We ran r²SCAN+SOC on tetragonal Ca4InSb (P4/mmm) and found that its density of states within about 0.2 eV of the Fermi level is 0.269 states/eV per atom.
We ran DFT-r2SCAN on rhombohedral nickel stannate(0001) surface (R-3) (t_film = 9.2 Å) and found that its magnetic moment is 0.40 μB/atom.
When the Bi_{As} defect in orthorhombic Sc4AsSb3 (Cmmm) (substitution level 1/4) is calculated with SOGGA, the density of states within about 0.4 eV of the Fermi level is 0.225 states/eV per atom.
When MgZr6Sn (P-6m2) is calculated with DFT (LDA), the density of states within about 0.4 eV of the Fermi level is 0.945 states/eV per atom.
We ran DFT-PBEsol on trigonal TiMo2(11-20) surface (P-3m1) (t_film = 8.8 Å) and found that its density of states within about 0.2 eV of the Fermi level is 1.091 states/eV per atom.
When the P_{S} defect (next to 3 Pt) in trigonal Sn2Pt3S2Se8 (P3m1) (substitution level 1/6) is calculated with PET-OMat-S (machine-learned potential) (remark: doubtful: it includes the strain energy of another functional's geometry), the substitution energy is 0.25 eV.
We ran N12-SX on triclinic Zn4Al3InN4O4 (P1) (remark: doubtful: it includes the strain energy of another functional's geometry) and found that its energy of mixing from ZnAlNO and ZnInNO in the Pca21 structure is 17.04 meV/atom.
We ran HISS+SOC on monoclinic Ga5AlP4As2 (Cm) and found that its computed smallest direct gap is 2.467 eV and its hole mass (harmonic mean over directions) is 0.228 m_e.
We ran DFT-r2SCAN on tetragonal aluminum antimonide(001) surface (P4_2/mnm) (t_film = 10.9 Å) and found that its ionization potential is 5.04 eV. Measurements on AlSb (phase not stated) find an ionisation energy of 5.22 eV (photothreshold).
We ran v2-sregTM on a (100) surface slab of Au3SbBi2 (film thickness ca. 14 Å, Miller–Bravais indices {11-20} in the underlying hexagonal lattice) and found that its density of states within about 0.2 eV of the Fermi level is 0.434 states/eV per atom.
We ran DFT (LDA) on the neutral V_{Na} defect in orthorhombic sodium hydrogen selenide (Ama2) (24 atoms/cell) and found that its net spin moment of the cell is 1 μB and its largest spin moment on one atom is 0.025 μB.
When trigonal SrLaPt2As2(11-20) surface (P-3m1) (t_film = 4.3 Å) is calculated with DFT-HSE06, the density of states within about 0.2 eV of the Fermi level is 0.240 states/eV per atom.
We ran r²SCAN+rVV10 on rhombohedral V2CAs2 (R-3m) and found that its density of states within about 0.2 eV of the Fermi level is 0.645 states/eV per atom.
When tetragonal Mg4GaHg11Te16 (I-42m) is calculated with DFT-HSE06, the computed widest gap near the Fermi level is 0.629 eV and the computed gap between filled and empty levels is 0.000 eV.
When a (101) surface slab of Mg3AuAg2 (parent-cubic {310} orientation, thickness of about 9 Å, with replacement of the outermost silver by copper) is calculated with DFT-PBEsol, the density of states within about 0.2 eV of the Fermi level is 0.364 states/eV per atom.
When the Sb_{Te} defect (site 3 of 3) in trigonal Hf3ZrS5Te3 (P3m1) (substitution level 1/12) is calculated with r²SCAN+D3(BJ), the density of states within about 0.4 eV of the Fermi level is 0.190 states/eV per atom.